First-principles data

HSE predicts that the point defect Cuᵢ in rhombohedral Bi₂Se₃ [R-3m] (remark: a lower state may be missing; this method missed its lab check) has an upper limit of the stable charge-state range of 1 e and a lowest stable charge state q of 0.00 e.

HSE predicts that the point defect Ce_Zr in monoclinic ZrO₂ [P2₁/c] (remark: a further charge may be stable; not checked against measurements) has an upper limit of the stable charge-state range of 0.00 e.

r2SCAN with HSE06 band edges predicts that interstitial Ar in α-Ga2O3 [R-3c] (remark: the carriers may be the host's own; a lower state may be missing; the guest may have taken a host atom's site) has an upper limit of the stable charge-state range of 4 e.

r2SCAN+rVV10 with HSE06 band edges gives the point defect Ti_Bi in BiSbTe₃ [P2/m] (atomically ordered alloy) (remark: this method missed its lab check) an upper limit of the stable charge-state range of 1 e and a lowest stable charge state q of 0.00 e.

r2SCAN+rVV10 with HSE06 band edges predicts that the point defect Ptᵢ in ordered Mg₀.₇₅Cd₀.₂₅Te [P-43m] (atomically ordered alloy) (remark: a lower state may be missing; a charge may not be stable) has an upper limit of the stable charge-state range of 2 e and a lowest stable charge state q of -2 e.

HSE predicts that the point defect Coᵢ in rhombohedral Sb₂Te₃ [R-3m] (remark: a lower state may be missing; a further charge may be stable; this method missed its lab check) has an upper limit of the stable charge-state range of 1 e and a lowest stable charge state q of 0.00 e.

r2SCAN+rVV10 with HSE06 band edges gives the point defect Fᵢ in Bi₃SbTe₆ [R-3m] (atomically ordered alloy) (remark: a lower state may be missing; a charge may not be stable; a further charge may be stable; this method missed its lab check) an upper limit of the stable charge-state range of 1 e and a lowest stable charge state q of -1 e.

r2SCAN with HSE06 band edges gives the point defect Kᵢ in wurtzite BeO [P6₃mc] (remark: a lower state may be missing; the carriers may be the host's own; a further charge may be stable) an upper limit of the stable charge-state range of 1 e and a lowest stable charge state q of 0.00 e.

DD-RSH-CAM gives the point defect Cuᵢ in luzonite Ga₀.₇₅Al₀.₂₅As [P-43m] (atomically ordered alloy) (remark: a lower state may be missing; this method missed its lab check) an upper limit of the stable charge-state range of 1 e.

DD-RSH-CAM gives interstitial Au in Ge4SeS3 [P-1] (an ordered alloy) (remark: a lower state may be missing; this method missed its lab check) an upper limit of the stable charge-state range of 1 e and a lowest stable charge state q of -1 e.

HSE predicts that the point defect Be_Al in ordered In₀.₂₅Al₀.₇₅As [P-43m] (atomically ordered alloy) (remark: not checked against measurements) has an upper limit of the stable charge-state range of 0.00 e and a lowest stable charge state q of -1 e.

HSE gives the point defect Naᵢ in ordered Ga₀.₇₅Al₀.₂₅P [P-43m] (atomically ordered alloy) (remark: a lower state may be missing; this method missed its lab check) an upper limit of the stable charge-state range of 1 e and a lowest stable charge state q of 0.00 e.

r2SCAN+rVV10 with HSE06 band edges predicts that the point defect Asᵢ in stibnite Sb₂S₃ (remark: a lower state may be missing; a charge may not be stable) has an upper limit of the stable charge-state range of 5 e.

DD-RSH-CAM predicts that the point defect Br_F in rutile MgF₂ [P4₂/mnm] (remark: the carriers may be the host's own; a charge may not be stable; a further charge may be stable) has an upper limit of the stable charge-state range of 5 e.

HSE gives the point defect Ti_Zn in ordered Mg₀.₁₂₅Zn₀.₈₇₅Se [F-43m] (ordered alloy, Wyckoff position 4b, coordinated by 4 Se at an average distance of 2.47 Å) (remark: a further charge may be stable; this method missed its lab check) an upper limit of the stable charge-state range of 2 e and a lowest stable charge state q of 0.00 e.

r2SCAN with HSE06 band edges gives the point defect Arᵢ in zircon-type HfSiO₄ (remark: the carriers may be the host's own; a lower state may be missing; the guest may have taken a host atom's site) an upper limit of the stable charge-state range of 2 e.

DD-RSH-CAM gives the point defect Ag_Hf in ordered Hf₀.₅Zr₀.₅O₂ [Cmmm] (remark: a further charge may be stable) an upper limit of the stable charge-state range of 1 e and a lowest stable charge state q of -3 e.

HSE predicts that the point defect Re_Zn in ordered Mg₀.₂₅Zn₀.₇₅Se [P-43m] (atomically ordered alloy) (remark: a charge may not be stable) has an upper limit of the stable charge-state range of 3 e.

HSE predicts that the point defect Pdᵢ in ordered AlSb₀.₅As₀.₅ [P-4m2] (atomically ordered alloy) (remark: a lower state may be missing; a further charge may be stable; this method missed its lab check) has an upper limit of the stable charge-state range of 1 e and a lowest stable charge state q of 0.00 e.

r2SCAN with HSE06 band edges gives the point defect Re_Al in cubic AlAs an upper limit of the stable charge-state range of 2 e.

r2SCAN+rVV10 with HSE06 band edges gives the point defect Mnᵢ in rock-salt PbSe (remark: a lower state may be missing; a further charge may be stable; this method missed its lab check) an upper limit of the stable charge-state range of 2 e and a lowest stable charge state q of 1 e.

HSE gives Zr on Hf's site in monoclinic HfO2 [P21/c] (remark: a further charge may be stable) an upper limit of the stable charge-state range of 0.00 e and a lowest stable charge state q of -1 e.

DD-RSH-CAM gives the point defect Si_Te in rhombohedral Bi₂Te₃ [R-3m] (Wyckoff position 6c, coordinated by 3 Bi and 2 Te at 3.36 Å on average) (remark: a further charge may be stable; a charge may not be stable; this method missed its lab check) an upper limit of the stable charge-state range of 4 e.

DD-RSH-CAM gives the point defect Cᵢ in zircon (ZrSiO₄) (remark: a lower state may be missing; a further charge may be stable; this method missed its lab check) an upper limit of the stable charge-state range of 4 e and a lowest stable charge state q of -2 e.

r2SCAN with HSE06 band edges gives interstitial Pd in InAl7N8 [Cm] (an ordered alloy) (remark: a lower state may be missing; a further charge may be stable; a charge may not be stable) an upper limit of the stable charge-state range of 4 e.

HSE gives the point defect Ir_Pb in B1 PbS (remark: this method missed its lab check) an upper limit of the stable charge-state range of 1 e and a lowest stable charge state q of 0.00 e.

r2SCAN+rVV10 with HSE06 band edges predicts that the point defect Ca_Ge in cristobalite-like GeSe₂ [I-42d] (remark: a further charge may be stable) has an upper limit of the stable charge-state range of 0.00 e and a lowest stable charge state q of -2 e.

r2SCAN with HSE06 band edges predicts that the point defect La_Ce in fluorite CeO₂ (remark: a further charge may be stable; this method missed its lab check) has an upper limit of the stable charge-state range of 1 e and a lowest stable charge state q of -1 e.

dielectric-dependent range-separated hybrid r2SCAN gives F on Se's site in free-standing monolayer WSe2 (2H) under 2% biaxial tension (remark: a charge is only barely stable) a largest stable q (signed) of 1 e and a minimum stable defect charge q_min of -1 e.

r2SCAN+rVV10 with HSE06 band edges predicts that the point defect Pd_Ge in ordered GeSe₀.₇₅S₀.₂₅ [P-1] (at the 2i position of the ordered alloy, a site surrounded by 1 S and 2 Se atoms at 2.53 Å on average) has an upper limit of the stable charge-state range of 0.00 e and a lowest stable charge state q of -2 e.

DD-RSH-CAM predicts that interstitial Cl in rhombohedral LaAlO3 [R-3c] (remark: a lower state may be missing; a charge may not be stable; a further charge may be stable; this method missed its lab check) has an upper limit of the stable charge-state range of 3 e.

r2SCAN with HSE06 band edges gives the point defect Ce_Sr in cubic SrTiO₃ (remark: a further charge may be stable; not checked against measurements) an upper limit of the stable charge-state range of 2 e and a lowest stable charge state q of 0.00 e.